Calculated properties

According to r2SCAN+D4, GeSe [P3m1] has a net magnetization of 0.0 μB per atom.
According to DFT (r2SCAN), BiSrKTeO$_6$ [P$\bar{1}$, #2] has a K$_0$ of 123 GPa.
At the DFT (r2SCAN) level, InPtMg [F$\bar{4}$3m, #216] shows a net magnetization of 0.0 μB per atom.
According to hybrid DFT (HSE06), Y3NTe3 [P21/c] has a theoretical band gap of 1.8 eV.
At the Boltzmann equation in r2SCAN level, CaGeO$_3$ perovskite [Pnma, #62] (temperature: 300, grain: 20) shows an average lattice thermal conductivity at 300 K from the Boltzmann transport equation with r2SCAN of 9.05 W/m·K, a minimum principal component of κ$_{ph}$(300 K) from the BTE at the r²SCAN level of 8.57 W/m·K, an anisotropy factor κ$_{lat}$(max)/κ$_{lat}$(min) at T = 300 K from the BTE with the r2SCAN meta-GGA of 1.12, a mean ratio of phonon line width to phonon frequency at 300 K (DFT-BTE, r2SCAN) of 2.05 %, a ratio of coherence conductivity κ$_c$ to total lattice thermal conductivity κ$_L$ at 300 K (BTE with the r2SCAN functional) of 9.09 % and a direction-averaged κ$_L$ (r2SCAN, 300 K, 20 nm grains) of 4.4 W/m·K.
At the PBE0 level, Ti$_2$ScKO$_6$ [R$\bar{3}$, #148] shows an optical dielectric constant of 3.30, a lowest zone-centre optical mode frequency of 80 cm^-1 and a highest phonon frequency at Γ with the non-analytical term correction of 770 cm^-1.
At the fully quasi-harmonic phonons in HSE06 (with r2SCAN's k-mesh correction) level, Ga2BP3N8 [R3] shows an average linear thermal expansion coefficient at 300 K (HSE06, full QHA) of 1.9 ppm/K.
At the DFT (r2SCAN) level, aragonite CaCO$_3$ [Pnma, #62] shows a rigidity modulus of 39 GPa and a modulus of elasticity of 99 GPa. In experiments on it, the shear modulus is 38.5 GPa (aragonite, single crystal, 298 K, isotropic aggregate value) and the Young's modulus is 92.6 GPa (aragonite).
At the r2SCAN+DMFT at 600 K with a fixed double counting, paramagnetic, with an assumed rate for phonons level, FeMn$_8$Ge$_7$N$_{16}$ [I$\bar{4}$, #82] (double counting: fixed, bands: r2scan, kelvin: 600) shows an electrical resistivity at 600 K from dynamical mean-field theory of 7507 uOhm cm and a Seebeck coefficient S of the paramagnetic phase at T = 600 K from DMFT of 7 μV K⁻¹.
At the hybrid DFT (HSE06) level, VCuF$_6$ [P$\bar{1}$, #2] shows a theoretical band gap of 3.4 eV.
According to hybrid DFT (HSE06), Bi$_2$GeS$_4$ [R$\bar{3}$m, #166] has a theoretical band gap of 1.2 eV.
According to Boltzmann equation in r2SCAN, Ce$_2$O$_2$Se [Pnnm, #58] has a ratio of coherence conductivity κ$_c$ to total lattice thermal conductivity κ$_L$ at 300 K (BTE with the r2SCAN functional) of 3.07 % and a mean ratio of phonon line width to phonon frequency at 300 K (DFT-BTE, r2SCAN) of 2.28 %.
According to DFT (r2SCAN), Cd$_3$PrP$_3$ [P6$_3$/mmc, #194] has a crystal density of 5.62 g/cm³ and an E$_{hull}$ (compound itself excluded from the hull) of -20 meV atom⁻¹.
At the DFT (r2SCAN) level, WNiB [Pnma] shows a rigidity modulus of 178 GPa and a modulus of elasticity of 453 GPa.
According to r2SCAN+U, NbVO4 [C2/m] has a largest local moment of 1.47 Bohr magnetons, a magnetization of 0.00 T and an energy gain of the FM state over the most stable alternative spin configuration of -7 meV per magnetic atom.
According to r2SCAN+U, Ga$_3$MnO$_6$ [P1, #1] has a ΔH$_f$ of -2.1 eV atom⁻¹.
At the r2SCAN+U level, Ni$_5$O$_8$ [P2/m, #10] (temperature: 300) (remark: without scattering by spins) shows a phonon thermal conductivity κ$_{ph}$ in the direction where it is highest, from the Boltzmann equation with r2SCAN+U at 300 K of 55.87 W/m·K, a κ$_l$,avg (300 K, isotopically pure, BTE, r²SCAN+U) of 28.61 W/m·K, a lattice thermal conductivity along the a axis at 300 K from the Boltzmann transport equation with r2SCAN+U of 16.18 W/m·K, a κ$_{lat}$,b (300 K, BTE, r²SCAN+U) of 55.87 W/m·K and a c-axis lattice thermal conductivity at 300 K from the Boltzmann transport equation with r2SCAN+U of 8.38 W/m·K.
According to r2SCAN+rVV10, KIrTe2 [R-3m] has a volume of 28 Å³ per atom.
At the r2SCAN+U level, CrV2O4 [Imma] shows a crystal density of 4.84 g/cm³ and an E$_{hull}$ (compound itself excluded from the hull) of 32 meV atom⁻¹.
At the r2SCAN+U level, V$_2$RhCrCa$_4$O$_{12}$ [P$\bar{1}$, #2] shows a ΔH$_f$ of -2.7 eV atom⁻¹.
According to hybrid DFT (HSE06), Sc$_2$AgTlTe$_4$ [Cmcm, #63] has a net magnetization of 0.0 μB per atom.
According to Boltzmann equation in r2SCAN, Zn$_2$HgSb$_3$ [P2$_1$/c, #14] (temperature: 300) has a mean ratio of phonon line width to phonon frequency at 300 K (DFT-BTE, r2SCAN) of 5.68 % and a ratio of coherence conductivity κ$_c$ to total lattice thermal conductivity κ$_L$ at 300 K (BTE with the r2SCAN functional) of 18.07 %.
According to DFT (r2SCAN), Ni$_4$AgF$_{12}$ [Pnnn, #48] has a ΔH$_f$ of -1.9 eV atom⁻¹.
According to hybrid DFT (HSE06), Al$_2$MgKP$_3$ [P6$_3$mc, #186] has a theoretical E$_g$^dir of 2.35 eV, a crystal density of 2.21 g/cm³ and an E$_{hull}$ (compound itself excluded from the hull) of 109 meV atom⁻¹.